Computed values

An O atom (neighbours Ga at 1.89 Å (which has 4 O), Ga at 1.91 Å (4 O), Ga at 1.98 Å (4 O); 1.68 Å from the defect) at an O vacancy (charge +2; the missing O was bonded to 1 In and 2 Ga; nearest metals Ga at 1.6 Å, Ga at 2.1 Å, In at 2.3 Å, In at 3.3 Å and Zn at 3.6 Å) in amorphous InGaZnO4 cooled from the melt at 270 K/ps was studied in HSE06 ΔSCF on r2SCAN geometries (remark: not checked against measurements; a learned potential made the glass; includes a lasting rearrangement of the glass; without the cell's charged background, about 0.2 eV higher per unit of positive charge), where its O 1s chemical shift in binding energy, referenced to the average of all O sites in the defect-free film equals 1.17 eV.